Computed values

At the DFT (r2SCAN) level, ZrGeO4 (P321, trigonal) (at 0.5 GPa) (remark: doubtful) shows a reciprocal of the direction-averaged inverse hole effective mass of 6.335 mₑ.

At the DFT (PBEsol) level, Zn3S2Se (Cm) (-0.8% uniaxial strain along [100]) shows a reciprocal of the direction-averaged inverse hole effective mass of 0.380 mₑ, an energy relative to the unstrained structure of 0.402 meV/atom and a σ_uniaxial (tensile > 0) of -0.708 GPa.